* W2Si2SeS7 (space group Pc), (010) surface, against: water: r²SCAN+rVV10 semilocal ionization energy 5.66 eV, E_vac − E_CBM (semilocal DFT) 3.65 eV
* BaZn3O4 (space group P3121), (11-22) surface: r²SCAN+rVV10 (remark: from the mean of two faces 1.0 eV apart) semilocal ionization energy 5.01 eV, E_vac − E_CBM (semilocal DFT) 3.12 eV
* ordered Ba1.5Ca0.5AsF (space group P-1), (001) face: r²SCAN+rVV10 (remark: about 0.9 eV more on a face of like energy) semilocal ionization energy 2.16 eV, E_vac − E_CBM (semilocal DFT) 0.31 eV
* MgZnAs2 (space group Pca21), (100) surface, against: TiO2: r²SCAN+rVV10 (remark: about 0.5 eV more on a face of like energy) semilocal ionization energy 4.61 eV, E_vac − E_CBM (semilocal DFT) 3.59 eV
* Cd2Pd(BF4)2F6 (space group P-3), (0001) surface: r²SCAN+rVV10 semilocal ionization energy 10.60 eV, E_vac − E_CBM (semilocal DFT) 7.98 eV
* Dy3CdO2(BH4)2Br4F (space group P3), (0001) face, against: GaAs: r²SCAN+rVV10 (remark: about 0.3 eV less on a face of like energy; 4f levels left out) semilocal ionization energy 7.84 eV, E_vac − E_CBM (semilocal DFT) 3.89 eV
* Cs2Li2Cu2Te3 (space group I-4m2), (001) face, atoms: as cut: r²SCAN+rVV10 semilocal ionization energy 1.27 eV, E_vac − E_CBM (semilocal DFT) 0.22 eV
* HgHSF (space group P2_1/m), (100) face: r²SCAN+rVV10 semilocal ionization energy 6.62 eV, E_vac − E_CBM (semilocal DFT) 3.64 eV
* Rb3Mg2ZnAs3 (space group Pmmn), (001) surface: r²SCAN+rVV10 semilocal ionization energy 1.57 eV, E_vac − E_CBM (semilocal DFT) 0.08 eV
* Rb2LiAgTeS (space group P2/m), (001) face: r²SCAN+rVV10 semilocal ionization energy 2.35 eV, E_vac − E_CBM (semilocal DFT) 0.29 eV
* CsGaSi3P4 (space group P2_1/m), (001) face, atoms: as cut: r²SCAN+rVV10 semilocal ionization energy 1.16 eV, E_vac − E_CBM (semilocal DFT) -0.45 eV
* Ca4Cd5O8(OH)F (space group P-3m1), (0001) face: r²SCAN+rVV10 semilocal ionization energy 6.72 eV, E_vac − E_CBM (semilocal DFT) 5.33 eV
* GaSbO4 (space group P21/c), (011) surface: r²SCAN+rVV10 semilocal ionization energy 8.21 eV, E_vac − E_CBM (semilocal DFT) 6.19 eV
* La4Nd2O9 (space group P-3m1), (0001) face: r2SCAN (remark: about 0.4 eV less on a face of like energy; 4f levels left out) semilocal ionization energy 5.70 eV, E_vac − E_CBM (semilocal DFT) 1.47 eV
* TlYCl6 (space group P2_1/c), (100) face: r²SCAN+rVV10 semilocal ionization energy 8.25 eV, E_vac − E_CBM (semilocal DFT) 6.39 eV
* MnSbF9 (space group P-3), (0001) face: r²SCAN+rVV10 (remark: about 0.6 eV less on a face of like energy) semilocal ionization energy 10.10 eV, E_vac − E_CBM (semilocal DFT) 7.18 eV
* Ga2(SeO4)3 (space group R-3), (01-12) surface: r²SCAN+rVV10 semilocal ionization energy 9.54 eV, E_vac − E_CBM (semilocal DFT) 5.87 eV
* UVO3(AsO4)(SeO4) (space group P-1), (001) surface, atoms: as cut: r²SCAN+rVV10 semilocal ionization energy 8.36 eV, E_vac − E_CBM (semilocal DFT) 6.42 eV
* Li2TeO4 (space group Pbcn), (110) surface: r²SCAN+rVV10 semilocal ionization energy 7.38 eV, E_vac − E_CBM (semilocal DFT) 4.31 eV
* TlIn3O3(OH)5F (space group Pmn2_1), (010) face: r²SCAN+rVV10 semilocal ionization energy 8.34 eV, E_vac − E_CBM (semilocal DFT) 6.77 eV
* TaIBr3 (space group C2/m), (001) surface, against: TiO2: r²SCAN+rVV10 semilocal ionization energy 6.13 eV, E_vac − E_CBM (semilocal DFT) 4.97 eV
* SbO(AsO4) (space group C2/c), (110) face: r²SCAN+rVV10 semilocal ionization energy 10.64 eV, E_vac − E_CBM (semilocal DFT) 7.71 eV
* BeCrV2B2O12 (space group C2), (001) surface: r²SCAN+rVV10 (remark: from the mean of two faces 0.6 eV apart) semilocal ionization energy 8.81 eV, E_vac − E_CBM (semilocal DFT) 6.56 eV
* NdRhO3 (space group Cmcm), (130) face: r2SCAN (remark: 4f levels left out) semilocal ionization energy 3.12 eV, E_vac − E_CBM (semilocal DFT) 2.07 eV